DFT results

Nb3CN2 (Immm) by PET-OMat-S (machine-learned potential) → formation energy -0.83 eV/atom
tantalum niobium nitride TaNb4N5 (P-6m2) by MACE-MPA-0 (machine-learned potential) → shear modulus (Hill average) 175.1 GPa, Young's modulus (Hill average) 459.3 GPa, elastic constant C11 660.6 GPa, elastic constant C12 277.8 GPa, elastic constant C13 247.1 GPa, elastic constant C33 798.9 GPa
niobium molybdenum sulfide NbMoS4, isolated sheet, on the lattice of NbMoSe4 by DFT-PBEsol → density of states within about 0.2 eV of the Fermi level 0.414 states/eV per atom
GeSi2N4 (P2_1/m) by PET-OMat-S (machine-learned potential) → volume 11.3 Å³/atom
RuO4 (C2/c), +1.5% biaxial strain in the (100) plane, other dimensions held by r2SCAN+D3(BJ) (remark: doubtful) → hole mass (harmonic mean over directions) 4.335 m_e
tungsten molybdenum oxide WMoO6 (P4mm) by rSCAN (remark: doubtful) → electron effective mass 0.25 m_e
Mg5HgSTe5 (Cm) by PBE0@PBE → theoretical smallest direct gap 2.965 eV
Zr-Ni-Au-In compound Zr2NiAuIn (Cmmm), +2.4% shear strain between [001] and [010] by DFT-PBEsol → density of states within about 0.2 eV of the Fermi level 0.583 states/eV per atom, energy relative to the unstrained cell 2.432 meV/atom, shear stress 1.768 GPa